Simulation summary

r2SCAN run on Al4CoFe3 (I4/mmm) finished: density = 5.69 g cm⁻³, energy above the convex hull of competing phases = 56 meV/atom, atomisation energy per atom = 4.40 eV per atom, density of states at the Fermi level = 0.40 per eV per atom
r2SCAN run on O4PtS (Im-3m) finished: density = 3.94 g cm⁻³, energy above the convex hull of competing phases = 121 meV/atom, atomisation energy per atom = 4.20 eV per atom
r2SCAN run on KPo2Zn2 (I4/mmm) finished: density = 6.59 g cm⁻³, energy above the convex hull of competing phases = 247 meV/atom, atomisation energy per atom = 1.94 eV per atom, density of states at the Fermi level = 0.29 per eV per atom
r2SCAN run on spinel Co3Se4 (Fd-3m) finished: density = 6.58 g cm⁻³, energy above the convex hull of competing phases = -21 meV/atom, atomisation energy per atom = 3.81 eV per atom; vs measured: density 6.166 g/cm³ (bornhardtite, calculated from X-ray cell)
r2SCAN run on NdZn11 (I4_1/amd) finished: density = 7.71 g cm⁻³, energy above the convex hull of competing phases = -5 meV/atom, density of states at the Fermi level = 0.22 per eV per atom
r2SCAN run on HfSi2Zn (P2/m) finished: density = 7.94 g cm⁻³, energy above the convex hull of competing phases = 29 meV/atom, atomisation energy per atom = 4.69 eV per atom, density of states at the Fermi level = 0.21 per eV per atom
r2SCAN run on GeO6Ru2 (P-42_1m) finished: density = 6.76 g cm⁻³, energy above the convex hull of competing phases = 5 meV/atom, atomisation energy per atom = 5.12 eV per atom, density of states at the Fermi level = 0.24 per eV per atom
r2SCAN run on ordered Hf0.5Zr1.5C (R3m) finished: density = 7.71 g cm⁻³, energy above the convex hull of competing phases = 32 meV/atom, atomisation energy per atom = 7.16 eV per atom, density of states at the Fermi level = 0.55 per eV per atom
r²SCAN+U run on CsFeO2 (P2_1/c) finished: density = 4.59 g cm⁻³, energy above the convex hull of competing phases = 73 meV/atom
r²SCAN+rVV10 run on N4Sc2SeSi2 (R-3) finished: density = 3.85 g cm⁻³, energy above the convex hull of competing phases = 134 meV/atom, atomisation energy per atom = 6.04 eV per atom
r²SCAN+U run on Co3Au2O6 (P-3m1) finished: density = 9.47 g cm⁻³, density of states at the Fermi level = 0.421 per eV per atom
r2SCAN run on CFeHfV (P4mm) finished: density = 9.45 g cm⁻³, atomisation energy per atom = 6.29 eV per atom, density of states at the Fermi level = 0.481 per eV per atom